Computed values

When rhombohedral WS2 (+6.75% shear, axes [11-20] and [0001]) is calculated with DFT-PBEsol, the theoretical VBM–CBM gap is 1.08 eV. When unstrained WS2 (3R, R3m) is measured, the optical gap is 2.07 eV. When CuAgSb in F-43m is calculated with HSE12+SOC, the theoretical VBM–CBM gap is 0.00 eV. We ran hybrid DFT (HSE06) on Al4P3Sb in R3m (+1.2% uniaxial strain along [0001]) and found that its theoretical VBM–CBM gap is 0.59 eV. We ran hybrid DFT (HSE06) on ordered Ba0.5Sr0.5Mg2Cu2 in Cmmm and found that its theoretical VBM–CBM gap is 0.00 eV. When Mo2PtRh in Cmmm is calculated with HISS, the theoretical VBM–CBM gap is 0.00 eV. When CaSiGeO5 in C2/c is calculated with HISS, the theoretical VBM–CBM gap is 6.87 eV. We ran GFN1-xTB (tight binding) on SnGeSi6 in Pmm2 (at 3 GPa) (remark: doubtful: the gap is so narrow that the bands may be crossed or inverted) and found that its theoretical VBM–CBM gap is 0.09 eV. When TiSiC2 in P63mc is calculated with DFT-PBEsol, the theoretical VBM–CBM gap is 0.97 eV. We ran DFT (r2SCAN) on MgCdS2 in I-42d and found that its theoretical VBM–CBM gap is 2.71 eV. We ran DFT (r2SCAN) on LuY3Ba4O10 in Cm (under biaxial strain of -3% in the (010) plane, other dimensions fixed) and found that its theoretical VBM–CBM gap is 3.08 eV. We ran DD-RSH-CAM on GeS2 in P42/nmc and found that its theoretical VBM–CBM gap is 2.76 eV. Experiment gives GeS2 (amorphous) an optical gap of 3.2 eV (298 K, approximate). When CuVTiTa in Ama2 is calculated with BEEF-vdW, the theoretical VBM–CBM gap is 0.00 eV. When ordered Sn0.4Ge0.6Se0.2Te0.8 in R3m is calculated with DFT (LDA), the theoretical VBM–CBM gap is 0.53 eV. We ran DFT (r2SCAN) on Zn3Hg2MgTe6 in P3m1 (uniaxial strain ∥ [0001]: -3.6%, transverse dimensions constant) and found that its theoretical VBM–CBM gap is 0.90 eV. We ran hybrid DFT (HSE06) on In3Pd3Pt3Sc2Zr in Imm2 ((100) in-plane biaxial strain of -2%) and found that its theoretical VBM–CBM gap is 0.00 eV. We ran DFT (r2SCAN) on ordered Mo0.5W0.5S3 in P4/n (remark: doubtful: it relaxed to a cell whose proportions differ from the given one's by over 8%) and found that its theoretical VBM–CBM gap is 1.18 eV.